First-principles data

* InGaZnO4 in a low-density amorphous state at 5.24 g/cm³, O atom (bonded to 1 In and 2 Ga; 2.78 Å from the defect) at an O vacancy holding two H (charge 0; as two H on metals; the missing O was bonded to 2 Ga and 1 Zn; nearest metals Ga at 1.7 Å, Ga at 1.9 Å, Zn at 3.4 Å, In at 3.9 Å and Ga at 4.1 Å): r2SCAN (remark: such values missed their lab check; a learned potential made the glass) ¹⁷O quadrupole coupling constant (C_Q) 5.63 MHz, EFG asymmetry parameter η 0.62